Simulation summary

Within HSE06 hybrid DFT, a (101)-oriented AlNaPo₂ surface (space group I4/mcm) (8.0 Å slab) is found to have an ionization energy of 5.19 eV. Within r2SCAN meta-GGA, a N(O) center (next to 1 Ti and 2 V) in VTiO₄ (space group I4₁md) (1 out of 24) is found to have a lattice constant a of 6.459 Å, a lattice constant c of 5.851 Å, a mean distance from the doped site to its 3 nearest neighbours of 1.932 Å and a change in volume per atom of 0.413 %.